Q: What does DFT (PBEsol) give for monoclinic WCd2ZnN4 (space group Pc, no. 7) (biaxial ε_∥ = -0.75%, (001) plane)?
A: The direction-averaged hole mass m_h (harmonic mean) is 1.275 m₀, the elastic strain energy is 0.983 meV/atom and the avg. in-plane stress (+ = tension) is -1.407 GPa.

Q: What does r2SCAN meta-GGA give for orthorhombic InZnCuSb2 (space group Pmmm, no. 47) (at 6 GPa) (remark: doubtful)?
A: The DOS at the Fermi level is 0.421 states/eV per atom.

Q: What does DFT (PBE) give for monoclinic Ti2Zr3Hf3O16 (space group C2, no. 5) (biaxial ε_∥ = -1%, (010) plane)?
A: The elastic strain energy is 2.657 meV/atom and the avg. in-plane stress (+ = tension) is -3.589 GPa.

Q: What does DFT (PBE) give for InAs (biaxial ε_∥ = -1%, (001) plane) (remark: doubtful: it includes the strain energy of another functional's geometry)?
A: The elastic strain energy is 5.332 meV/atom.

When unstrained MoNa2O4 (Fd-3m) is measured, the optical gap is 4.57 eV (absorption edge from [F(R)hv]^2 plot, UV-Vis diffuse reflectance).
Q: What does DFT (PBEsol) give for spinel MoNa2O4 (under uniaxial strain of -0.5% in the [001] direction)?
A: The computed smallest valence-to-conduction band gap at the same k-point is 4.467 eV.

Task: estimate the GFN1-xTB (tight binding) result for tetragonal SnSi2Ge3 (space group I-4m2, no. 119) ((001) in-plane biaxial strain of +3%, no out-of-plane cell relaxation).
Answer: elastic strain energy 20.38 meV/atom and avg. in-plane stress (+ = tension) 4.069 GPa

Q: What does r2SCAN meta-GGA give for cubic TlAgHfMg (space group F-43m, no. 216)?
A: The lowest zone-centre optic mode frequency (negative when imaginary) is 88.75 cm^-1.

Q: What does PET-OMat-S (machine-learned potential) give for CdCoTe2 (space group Cm) (remark: doubtful)?
A: The K_0 is 38 GPa.

Task: estimate the DFT (PBE) result for GaAlN2 (space group P3m1) (P3m1 order with 33% unlike pairs).
Answer: cell volume per atom 11.2 Å3/atom

Q: What does DFT (PBEsol) give for a sheet of InScSb2Se6 (remark: doubtful)?
A: The CBM depth below vacuum is 4.73 eV.

Task: estimate the PET-OMat-S+D3(BJ) (machine-learned potential) result for monoclinic Bi4NO4Br (space group C2/m, no. 12) (under uniaxial strain of -1.5% in the [010] direction).
Answer: cell volume per atom 18.0 Å3/atom

Q: What does rSCAN give for orthorhombic TaTi4N5 (space group Immm, no. 71)?
A: The computed VBM–CBM gap is 0.00 eV.

Task: estimate the PET-OMat-S+D3(BJ) (machine-learned potential) result for trigonal ordered HgS0.5Te0.5 (space group P3m1, no. 156).
Answer: cell volume per atom 30.5 Å3/atom

Task: estimate the PBE+D2 result for hexagonal ZrS2 (space group P6_3/mmc, no. 194) (remark: doubtful: it includes the strain energy of another functional's geometry).
Answer: structural energy difference relative to the Fm-3m form -126.5 meV/atom

Q: What does HSE06@PBE give for a sheet of MoTe4Br (uniaxial strain ε_yy = +1%, y in-plane and ⊥ shortest lattice vector)?
A: The ionization potential (IP) is 5.25 eV.

Q: What does TPSS give for tetragonal ordered Sc0.8In0.2N (space group I4/m, no. 87) (biaxial ε_∥ = -2.4%, (100) plane)?
A: The computed VBM–CBM gap is 0.98 eV.